Calculated properties

Calculations on Nb2Ru (I4/mcm) (on the lattice of Nb2Fe) with GGA-PBEsol yield a density of states within about 0.2 eV of the Fermi level of 0.997 states/eV per atom.

Calculations on antiperovskite GaCr3N with MS0 yield a density of states within about 0.2 eV of the Fermi level of 0.816 states/eV per atom.